Calculated properties

Task: estimate the r²SCAN result for K$_{2}$TlIn$_{3}$Br$_{6}$ (C2).
Answer: average distance from Tl to its 6 nearest neighbors 3.342 Å and average distance from In to its 6 nearest neighbors 3.326 Å

Task: estimate the r²SCAN result for ordered TlCl$_{0.4}$Br$_{0.6}$ (C2/m).
Answer: average distance from Tl to its 6 nearest neighbors 3.292 Å